Calculations on Mn2YO4 [P-1] with r²SCAN yield an energy of formation of -2.7 eV/atom.
With r²SCAN, we obtain for LuPt3B [P4mm] a density of 16.53 g/cm³, a cohesive energy of 6.49 eV/atom and a states at Fermi level of 0.16 per eV per atom.
Calculations on InSb (indium antimonide) [#51] with r²SCAN yield a density of 7.02 g/cm³, an energy above competing phases of 264 meV/atom, a cohesive energy of 2.46 eV/atom and a states at Fermi level of 0.42 per eV per atom. Experiment gives InSb (F-43m) a density of 5.775 g/cm³ (298 K). Experiment gives InSb (zincblende, F-43m) a cohesive energy of 2.8 eV per atom.
Calculations on CaPb<sub>4</sub>Se<sub>5</sub> [#87] with r2SCAN+rVV10 yield an energy of formation of -1.0 eV/atom.